Computed values

- tetragonal Sr3Sn2 (P43212, tetragonal): DFT-r2SCAN shortest Sn–Sn distance 2.99 angstrom, first-neighbor distance r(Sr–Sn) 3.38 angstrom
- monoclinic K3CuZn2F9 (C2/m, monoclinic): DFT-r2SCAN effective electron mass in the b direction 4.1 m0, electron m* at 18° relative to [101] 6.2 m0
- YGeF7 (P21): DFT-r2SCAN ΔE_f -3.48 eV/atom
- orthorhombic Ti4Mo2Si5 (Ibam, orthorhombic): DFT-r2SCAN electronic DOS at the Fermi energy 0.38 per eV per atom
- cubic Sc2MgGa (Fm-3m, cubic): DFT-r2SCAN imaginary part of the interband dielectric function at 3 eV 12, imaginary part of the interband dielectric function at 5 eV 7.7
- Mg2Hf2Rh3 (R-3m): DFT-r2SCAN rigidity modulus 47.2 GPa, elastic modulus (E) 125 GPa, ν 0.32, density 9.36 g/cm^3, bulk modulus of elasticity 113 GPa, elastic anisotropy index Aᵁ 0.83
- tetragonal Li2ZnAt4 (I-42m, tetragonal): DFT-HSE06 calculated band-gap energy 3.28 eV
- tetragonal Ca2PdAuN (P4/mmm, tetragonal): DFT-r2SCAN magnitude of the N quadrupole coupling constant 1.27 MHz, highest nuclear quadrupole resonance frequency of nitrogen 0.950 MHz
- orthorhombic ordered Mg0.5Zn0.5Se (Pna21, orthorhombic): r2SCAN+rVV10 pressure derivative of the band gap 78.3 meV/GPa, calculated change in band gap per unit volumetric strain -4.57 eV, calculated derivative of the smallest direct gap with respect to ln V -4.57 eV, bulk modulus of elasticity 58.4 GPa
- triclinic PtAuF6 (P-1, triclinic): DFT-r2SCAN K/G 3.05, v_l 2.64 km s⁻¹, transverse sound velocity 1.26 km s⁻¹, average sound velocity 1.42 km s⁻¹, Debye temperature θ_D 176 K, minimum lattice thermal conductivity 0.50 W/(m·K)
- tetragonal Rb2Mg5Pb3 (I4/mmm, tetragonal): DFT-r2SCAN Rb 4p electron count per atom (filled states) 6.0, centre of gravity of the occupied Rb 4p states with respect to the Fermi energy -12.83 eV, Pb 6s electron count per atom (filled states) 1.8, centre of gravity of the occupied Pb 6s states with respect to the Fermi energy -8.74 eV, Pb 6p electron count per atom (filled states) 4.2, centre of gravity of the occupied Pb 6p states with respect to the Fermi energy -1.95 eV
- Ti5Mn4Cu (P4/mmm): DFT-r2SCAN volume dependence of the magnetic moment, ∂ln m/∂ln V 6.90, bulk modulus of elasticity 102 GPa
- tetragonal NbMnNi6 (P4/mmm, tetragonal): DFT-r2SCAN K_0 204 GPa
- trigonal AcH2At (P-3m1, trigonal): r2SCAN+rVV10 ab-plane hole mass 0.97 m0, hole effective mass along the c axis 3.3 m0
- monoclinic K2Cu2HfSe4 (C2/m, monoclinic): DFT-r2SCAN energy spacing of the two uppermost valence bands 0.38 eV
- Ag3ZnGa3 (P63/m): DFT-r2SCAN first-neighbor distance r(Ag–Ga) 2.77 angstrom, first-neighbor distance r(Ag–Zn) 2.79 angstrom